S3 Sb4 Se3 in #8 was studied in PET-OMAD-S (machine-learned potential) (remark: doubtful: it includes the strain energy of another functional's geometry), where its formation energy referenced to the R-3m phases of Sb<sub>2</sub>S<sub>3</sub> and Sb<sub>2</sub>Se<sub>3</sub> equals 6.129 meV/atom.